{"formula": "LaYSc2O8", "sg": "Cm, No. 8", "xc": "r²SCAN-L", "remark": "doubtful", "hole eff. mass (directional harmonic avg.) [m₀]": 2.610}
{"formula": "BaMgSeSO8", "sg": "R3, No. 146", "xc": "LDA", "hole eff. mass (directional harmonic avg.) [m₀]": 2.647}
{"formula": "Cs5AuAs2", "sg": "R-3m", "xc": "AM05", "hole eff. mass (directional harmonic avg.) [m₀]": 0.705}
{"formula": "Sn2ZnO3", "sg": "Pmmn, No. 59", "xc": "SOGGA", "hole eff. mass (directional harmonic avg.) [m₀]": 0.568}
{"formula": "Bi2Te3", "sg": "Pnma, No. 62", "case": "isolated sheet, 1L", "xc": "rVV10", "hole eff. mass (directional harmonic avg.) [m₀]": 0.557}
{"formula": "AsSe2", "sg": "C2/m", "case": "sheet, 2 layers", "xc": "rVV10", "hole eff. mass (directional harmonic avg.) [m₀]": 0.198}
{"formula": "HfPt2S2Se4", "sg": "C2/m, No. 12", "case": "isolated sheet, 1L", "xc": "rev-vdW-DF2", "hole eff. mass (directional harmonic avg.) [m₀]": 0.849}
{"formula": "LuInI6", "sg": "C2, No. 5", "case": "isolated sheet, 1L", "xc": "r²SCAN+D3(BJ)", "hole eff. mass (directional harmonic avg.) [m₀]": 0.640}